Simulation summary

Tc on Si's site in β-Si3N4 in P63/m (net spin 1 μB at charge -2 and 0 μB at charge -3, in a metastable form at charge -3) was studied in HSE06 + one-dimensional multiphonon theory (remark: one charge is never the lowest (negative U); a lower electronic state was found; the repulsion is overstated; such values missed their lab check badly, and real capture can be far faster), where its σ_n (direct multiphonon, 300 K, q = -2) equals 3.6e-22 cm², its σ_n (direct multiphonon, 450 K, q = -2) equals 1e-20 cm², its direct multiphonon electron capture coefficient at 300 K for the defect in charge state -2 equals 4.9e-15 cm³/s and its apparent activation energy for thermally activated electron capture, from σ_n(T) near 300 K, capture at charge -2 equals 0.24 eV. Within HSE06 + one-dimensional multiphonon theory, the O self-interstitial complexed with a Hf-on-In substitution (O_i–Hf_In) in InGaZnO4 (IGZO) in P2/m (cations ordered, In site, first shell of 6 O with mean distance 2.19 Å, m_tot = 1 μB at q = +2 and 0 μB at q = +1) (remark: such values missed their lab check badly, and real capture can be far faster) is found to have a σ_p (direct multiphonon, 300 K, q = +1) of 8.1e-21 cm², a σ_p (direct multiphonon, 150 K, q = +1) of 9.3e-23 cm², a σ_p (direct multiphonon, 450 K, q = +1) of 6.5e-20 cm², a hole capture coefficient C_p at 300 K by direct multiphonon capture, initial charge state +1 of 6.6e-14 cm³/s and a local Arrhenius activation energy of the cross-section for capturing a hole at charge +1, near 300 K of 0.15 eV.